Simulation summary

## amorphous Si$_{44}$N$_{62}$H$_{26}$ (a model of SiN:H at 20 at.% H concentration), one He atom, in a ring of 10 Si and 10 N atoms at the bottleneck of a single cell, with a closest contact of 1.94 Å (He–H), centered 1.69 Å from the nearest atom in the unperturbed amorphous structure
PBE0-D3(BJ) on r2SCAN+rVV10 geometries results
remark: not checked against measurements; the glass is a bond-switching model
percolation barrier for permeation through the glass, measured from the free gas: 0.28 eV
bottleneck energy of the easiest diffusion path through the glass, relative to the most stable site: 0.33 eV

## amorphous SiC:H with a hydrogen content of 42 at.% (simulation cell Si$_{40}$C$_{44}$H$_{60}$), one He atom, diffusion bottleneck in a single cell, its center 1.22 Å from the closest atom of the guest-free glass, closest contact d(He–H) = 2.04 Å
r2SCAN on r2SCAN+rVV10 geometries results
remark: not checked against measurements; the glass is a bond-switching model
percolation barrier for permeation through the glass, measured from the free gas: 0.33 eV
bottleneck energy of the easiest diffusion path through the glass, relative to the most stable site: 0.31 eV

## organosilicate glass (SiCOH) with CH3/Si = 2/3 (Si$_{27}$C$_{18}$O$_{45}$H$_{54}$ model), one NH3 molecule, in the limiting constriction of one cell, whose centre lies 2.18 Å from the nearest atom of the undistorted network, shortest contact 2.12 Å for H···H
PBE0-D3(BJ) on r2SCAN+rVV10 geometries results
remark: not checked against measurements; the glass is a bond-switching model
percolation barrier for permeation through the glass, measured from the free gas: -0.17 eV
bottleneck energy of the easiest diffusion path through the glass, relative to the most stable site: 0.18 eV

## GeS$_2$ glass, one H2 molecule, diffusion bottleneck in a single cell, its center 2.27 Å from the closest atom of the guest-free glass, closest contact d(H–S) = 2.56 Å
r2SCAN+rVV10 results
remark: not checked against measurements; a learned potential made the glass; the top is approximate, as no saddle converged
percolation barrier for permeation through the glass, measured from the free gas: 0.30 eV
bottleneck energy of the easiest diffusion path through the glass, relative to the most stable site: 0.42 eV
zero-point energy correction to the permeation barrier: 0.09 eV

## Si$_{32}$P$_4$O$_{74}$ supercell representing PSG with Si/P = 8, one N2 molecule, bottleneck of one cell, ring = 6 Si + 1 P + 7 O, d(bottleneck center–nearest atom) = 1.99 Å in the unperturbed host, guest–host d$_{min}$ = 2.55 Å for N···O
rev-vdW-DF2 on r2SCAN+rVV10 geometries results
remark: not checked against measurements; the glass is a bond-switching model
percolation barrier for permeation through the glass, measured from the free gas: 1.25 eV
bottleneck energy of the easiest diffusion path through the glass, relative to the most stable site: 1.48 eV

## amorphous SiO2, one CO molecule, at one cell's bottleneck, in a ring of 8 Si and 8 O atoms, centred 2.08 Å from the nearest atom of the undisturbed glass, closest contact O to O 2.57 Å
rev-vdW-DF2 on r2SCAN+rVV10 geometries results
remark: not checked against measurements; a learned potential made the glass
percolation barrier for permeation through the glass, measured from the free gas: 1.00 eV
bottleneck energy of the easiest diffusion path through the glass, relative to the most stable site: 1.32 eV

## amorphous silicon oxyfluoride (SiOF) whose F atomic fraction is 7% (represented by Si$_{36}$F$_8$O$_{68}$), one Xe atom, diffusion bottleneck in a single cell, its center 2.28 Å from the closest atom of the guest-free glass, closest contact d(Xe–O) = 3.02 Å
r2SCAN on r2SCAN+rVV10 geometries results
remark: not checked against measurements; the glass is a bond-switching model
percolation barrier for permeation through the glass, measured from the free gas: 1.22 eV
bottleneck energy of the easiest diffusion path through the glass, relative to the most stable site: 1.32 eV

## methyl-terminated OSG (SiCOH) with Me/Si = 1.0 (Si$_{22}$C$_{22}$O$_{33}$H$_{66}$ cell), one CH4 molecule
r2SCAN+rVV10 results
remark: not checked against measurements; the glass is a bond-switching model; in some cells what the saddle joins is unconfirmed, or the top is approximate, as no saddle converged, or the gas only turns or shifts at the saddle, or a lower path may be missing, or one of the path's saddles is unconfirmed, so the barrier may be too low
5-cell median of the bottleneck energy on the easiest permeation path through the glass, relative to the permeant in vacuum: 0.28 eV
permeation barrier including zero-point energy, from the gas phase to the top of the easiest path through the glass (median over 5 cells): 0.34 eV
migration barrier from the lowest-energy site to the highest saddle point on the most favorable path through the glass, median across 5 simulation cells: 0.56 eV
ZPE-corrected diffusion barrier (highest point on the lowest-barrier path through the glass, relative to the most stable site, median of 5 cells): 0.57 eV